(100) GaAl2SbAs2 surface in I-4m2, 6.3 Å film by r²SCAN => IP 5.1 eV
monoclinic gallium telluride, nanosheet, 2 layers by PBE+rVV10L => IP 4.9 eV; vs experiment: GaTe (C2/m): ionisation energy 4.95 eV
Mg5S3Se2 in R3m, (11-20) surface, 8.2 Å film by PBE+D3(BJ) => IP 6.2 eV
InGaS2 in R3m, sheet, 1 layer by PBE0@PBE (remark: doubtful) => IP 7.4 eV
ordered In0.5Ga0.5S0.5Se0.5 in P3m1, nanosheet, 3 layers by HSE06@PBE (remark: doubtful) => IP 5.8 eV
(110) zircon gadolinium vanadate surface, 5.1 Å film by LAK => IP 7.8 eV
Bi2Te2Se in R3m, nanosheet, 2 layers by PBE+D3 (remark: doubtful) => IP 5.6 eV
(11-20) alumina surface in R3m, 6.1 Å film by PBE => IP 6.6 eV
InAlAsSb in P3m1, (11-20) surface, 6.5 Å film by r²SCAN => IP 5.3 eV
(0001) InGaO3 surface in R-3, 4.7 Å film by PBEsol => IP 5.3 eV
(001) rubidium fluorosulfite surface in P21/m, 6.8 Å film by PBE+D3(BJ) => IP 6.3 eV
(010) marcasite-type osmium diphosphide surface, 11.8 Å film by AM05 => IP 5.2 eV
Cu2WP2Cl2, sheet by HSE06 (remark: doubtful) => IP 5.1 eV
WMoSO3, sheet by TPSS (remark: doubtful) => IP 5.2 eV
(10-10) NaBaP surface in P-62m, 13.6 Å film by PBE => IP 2.4 eV
TiWO5 in Pmn21, (100) surface, 3.8 Å film by WC => IP 6.9 eV
(111) vacancy-ordered double perovskite cesium hexabromostannate surface, 12.5 Å film by r²SCAN => IP 6.6 eV
ZrSSe in P3m1, sheet, 2 layers by PBE+D3(BJ) => IP 5.7 eV
GaAl4As4Sb in R3m, (11-20) surface, 4.1 Å film by optB88-vdW => IP 5.5 eV
PbSnO2 in P4mm, nanosheet, 2 layers by rev-vdW-DF2 (remark: doubtful) => IP 5.6 eV
(11-20) SnGe4Si surface in P3m1, 4.1 Å film, hydrogen-capped by rev-vdW-DF2 => IP 5.1 eV
galena (lead sulfide), (001) surface, 12.1 Å film by HSE06@PBE => IP 4.9 eV; vs experiment: PbS (Fm-3m): ionisation energy 5 eV (photoemission threshold)
InAlN2 in P3m1, (11-20) surface, 5.0 Å film by HSE06@PBE => IP 6.0 eV
(001) NbSeBr surface in F-43m, 10.3 Å film by PBE => IP 4.7 eV
InBP2 in R3m, (11-20) surface, 3.7 Å film by PBE => IP 5.4 eV
molybdenum ditelluride, nanosheet by r²SCAN => IP 5.0 eV
BPC2 in P2221, (110) surface, 11.4 Å film by HSE06@PBE => IP 5.2 eV
HfSn3Se8, sheet by HSE06@PBE => IP 6.5 eV
alpha-TiCl3 in R-3, sheet, 2 layers by r2SCAN+rVV10 => IP 5.6 eV
(100) ordered In0.25Ga0.25Al0.5N surface in I-4, 6.8 Å film by r2SCAN+D3(BJ)-ATM => IP 5.1 eV
lead selenide in Cmcm, nanosheet, 3 layers by PBE0@PBE => IP 5.1 eV
(010) Li3Al2GaO6 surface in C2/m, 4.3 Å film by vdW-DF-C09 => IP 5.5 eV